1. V$_{12}$Sn$_{3}$Bi (space group Pmmm): DFT-r2SCAN distance between nearest vanadium atoms 2.39 Å, distance between the nearest vanadium and tin atoms 2.76 Å, distance between the nearest vanadium and bismuth atoms 2.80 Å